Simulation summary

* SnGeSi (space group P3m1), neutral Si vacancy defect (next to 4 Sn), 24-atom cell: DFT-PBEsol average displacement of first-nearest-neighbor atoms away from the defect site -0.229 Å, max. displacement of host atoms 0.451 Å
* PbSe (space group Cmcm), 2D form, 2 layers: DFT-PBE EA 3.22 eV; vs measured: PbSe (Fm-3m): electron affinity = 4.2 eV
* Ag3Au, thin film exposing the (111) face, about 7 Å thick: DFT-PBE cell length a 5.861 Å, average nearest-neighbor distance 2.923 Å, thickness d from the bottommost to the topmost atom 4.799 Å
* Hf2GeSiTe2 (space group P-4m2), vanadium-on-Hf substitution, 1 in 8: DFT-PBEsol energy of substitution 1.78 eV
* SiS2-type BeCl2: DFT (LDA) (remark: doubtful: it includes the strain energy of another functional's geometry) ΔHf -1.60 eV atom⁻¹; vs measured: formation enthalpy = -494 kJ/mol (SiS2 type)
* Fe(111) (space group Fm-3m), 9.8 Å film: PET-OMat-S (machine-learned potential) surface energy σ 2.49 J m⁻²; vs measured: Fe (δ, Im-3m): mean surface energy = 1.91 J/m² (at melting point, in argon, zero creep)
* ilmenite NaNbO3: DFT-PBEsol calculated widest DOS gap near the Fermi level EF 4.111 eV, calculated HOMO-LUMO gap 4.111 eV; vs measured: NaNbO3 (Pbcm): band gap = 3.4 eV (approximate typical value)
* ZnSnO3 (space group C2/m): DFT (LDA) conduction-band effective mass 0.22 m0
* Ge3Si3C2 (space group P3m1), neutral Ge vacancy defect (next to 1 C), 32-atom cell, from the pure elements: PET-OMat-S (machine-learned potential) defect formation energy -0.79 eV
* BaMg2PbSb (space group Pmm2): DFT-PBEsol DOS within ~0.4 eV of EF 0.217 states/eV per atom
* Al6C3SeS2 (space group P31m): DFT-PBEsol mean atomic volume 15.8 Å3/atom
* Al2PAs (space group R3m): PBE+D3(BJ) calculated widest DOS gap near the Fermi level EF 1.383 eV, calculated HOMO-LUMO gap 1.383 eV
* NiAl3 (space group Cmmm), neutral Al vacancy defect (next to 8 Al and 4 Ni), 48-atom cell: DFT-PBEsol DOS within ~0.4 eV of EF 0.404 states/eV per atom
* L12 Ni3Fe(111) (space group Pm-3m), 4.0 Å film: DFT (LDA) net magnetic moment μ 1.15 μB per atom
* hcp Cd(10-10), 7.6 Å film: r²SCAN+rVV10 (remark: doubtful) DOS within ~0.2 eV of EF 0.398 states/eV per atom
* InAl3As2Sb2 (space group Pm): mBJ hole eff. mass (directional harmonic avg.) 0.259 m0